First-principles data

* orthorhombic Mo-Cr compound Mo<sub>3</sub>Cr (space group Immm), +2% biaxial strain in the (001) plane: r²SCAN lowest zone-centre optic mode frequency (negative when imaginary) 137.3 cm-1
* monoclinic Y-Sc-Al-Sn compound YSc<sub>3</sub>Al<sub>4</sub>Sn<sub>4</sub> (space group Cm): r²SCAN (remark: without LO-TO splitting) ω<sub>max</sub>(Γ) 285 cm-1
* tetragonal lutetium tungsten oxide Lu<sub>2</sub>WO<sub>6</sub> (space group I-42m): TASK electron effective mass m* 3.13 m_0
* rhombohedral Sn<sub>2</sub>Cd<sub>3</sub>SeTe<sub>4</sub> (space group R-3m), on the lattice of Sn2Ge3SeTe4: rVV10 computed VBM–CBM gap 0.00 eV
* trigonal calcium zinc oxide Ca<sub>3</sub>Zn<sub>5</sub>O<sub>8</sub> (space group P3m1): r²SCAN+rVV10 electron effective mass m* 0.30 m_0
* MoTaNb2C2 (space group P3m1): PBEsol bulk modulus B 255 GPa
* K3RbGe2As4 (space group Cm): PBEsol (remark: doubtful) low-frequency dielectric constant 12.5
* rhombohedral Ge<sub>7</sub>S<sub>3</sub>Se<sub>4</sub> (space group R3m): HSE06 computed minimum vertical band gap 0.807 eV, reciprocal of the direction-averaged inverse hole effective mass 0.436 m_0
* orthorhombic InAl<sub>2</sub>P<sub>2</sub>Sb (space group Imm2): PBEsol atomic volume 24.6 Å³ per atom
* cubic Ge<sub>3</sub>As<sub>4</sub> (space group I-43d): PET-OMat-S (machine-learned potential) atomic volume 23.6 Å³ per atom
* cubic Ti-Pd-Zn-Al compound TiPdZnAl (space group F-43m): HSE06 computed VBM–CBM gap 0.00 eV
* monoclinic Rb<sub>2</sub>CsKAg<sub>4</sub>S<sub>4</sub> (space group C2/m), +1% biaxial strain in the (100) plane: HSE06 atomic volume 28.1 Å³ per atom